First-principles data

LAK predicts that BaAl2Si2 (Cmcm) (DFT-r2SCAN optimised structure, a0 < c0 < b0) has a ρ₀λ product along a (constant mean free path approximation) of 53.4 ×10⁻¹⁶ Ω m², a (ρ₀λ)_b, constant mean free path of 62.3 ×10⁻¹⁶ Ω m², a resistivity–mean free path product for transport along c, constant-λ approximation of 115 ×10⁻¹⁶ Ω m² and a resistivity times electron mean free path (same λ for all states, from the directional mean of the conductivity) of 69.0 ×10⁻¹⁶ Ω m².
PBEsol predicts that Pt5GaP (P4/mmm) (r2SCAN-relaxed structure) (remark: the lattice has imaginary phonons at 295 K in one or more functionals) has a ρ₀λ product along a (constant mean free path approximation) of 41.2 ×10⁻¹⁶ Ω m², a resistivity–mean free path product for transport along c, constant-λ approximation of 31.5 ×10⁻¹⁶ Ω m² and a resistivity times electron mean free path (same λ for all states, from the directional mean of the conductivity) of 37.3 ×10⁻¹⁶ Ω m².
r²SCAN predicts that Cu2Al3 (P-3m1) (remark: not checked against measurements) has a ρ₀λ product along a (constant mean free path approximation) of 13.3 ×10⁻¹⁶ Ω m², a resistivity–mean free path product for transport along c, constant-λ approximation of 15.3 ×10⁻¹⁶ Ω m² and a (ρ₀λ)_avg, average over transport directions, constant mean free path of 13.9 ×10⁻¹⁶ Ω m².
r²SCAN predicts that Li2Pt (P6/mmm) (r2SCAN-relaxed structure) (remark: the lattice has imaginary phonons at 295 K in one or more functionals) has a ρ₀λ product along a (constant mean free path approximation) of 26.2 ×10⁻¹⁶ Ω m², a resistivity–mean free path product for transport along c, constant-λ approximation of 6.70 ×10⁻¹⁶ Ω m² and a resistivity times electron mean free path (same λ for all states, from the directional mean of the conductivity) of 13.3 ×10⁻¹⁶ Ω m².
r²SCAN gives MgIn3 (Pm-3m) (r2SCAN-relaxed structure) a resistivity–mean free path product, constant-λ approximation of 9.69 ×10⁻¹⁶ Ω m².
HSE06 gives Li2ZnGe (P63/mmc) (r2SCAN-relaxed structure) a ρ₀λ product along a (constant mean free path approximation) of 41.3 ×10⁻¹⁶ Ω m², a resistivity–mean free path product for transport along c, constant-λ approximation of 168 ×10⁻¹⁶ Ω m² and a resistivity times electron mean free path (same λ for all states, from the directional mean of the conductivity) of 55.1 ×10⁻¹⁶ Ω m².
PBEsol gives Ti2PbC MAX phase (remark: not checked against measurements) a ρ₀λ product along a (constant mean free path approximation) of 9.77 ×10⁻¹⁶ Ω m², a resistivity–mean free path product for transport along c, constant-λ approximation of 32.3 ×10⁻¹⁶ Ω m² and a (ρ₀λ)_avg, average over transport directions, constant mean free path of 12.7 ×10⁻¹⁶ Ω m².
HSE06 gives Lu3Ru2Ge3 (Cmcm) (structure optimized with r2SCAN, axes chosen so that c > b > a) a ρ₀λ product along a (constant mean free path approximation) of 20.3 ×10⁻¹⁶ Ω m², a (ρ₀λ)_b, constant mean free path of 42.7 ×10⁻¹⁶ Ω m², a resistivity–mean free path product for transport along c, constant-λ approximation of 68.5 ×10⁻¹⁶ Ω m² and a resistivity times electron mean free path (same λ for all states, from the directional mean of the conductivity) of 34.3 ×10⁻¹⁶ Ω m².
PBEsol predicts that LiGe (I41/amd) (r2SCAN structure) has a ρ₀λ product along a (constant mean free path approximation) of 17.1 ×10⁻¹⁶ Ω m², a resistivity–mean free path product for transport along c, constant-λ approximation of 20.3 ×10⁻¹⁶ Ω m² and a resistivity times electron mean free path (same λ for all states, from the directional mean of the conductivity) of 18.0 ×10⁻¹⁶ Ω m².
r²SCAN gives SrPt2As2 (P21/c) (r2SCAN structure, axes b < c < a) a resistivity times electron mean free path (same λ for all states, from the directional mean of the conductivity) of 21.4 ×10⁻¹⁶ Ω m².
r²SCAN predicts that Cu2Mo3Se4 (P-1) (structure optimized with r2SCAN, axes chosen so that c > b > a) has a resistivity times electron mean free path (same λ for all states, from the directional mean of the conductivity) of 77.5 ×10⁻¹⁶ Ω m².
r²SCAN gives β-La (r2SCAN-relaxed structure) (remark: the structure isn't fully relaxed; the lattice has imaginary phonons at 295 K in one or more functionals) a resistivity–mean free path product, constant-λ approximation of 8.10 ×10⁻¹⁶ Ω m².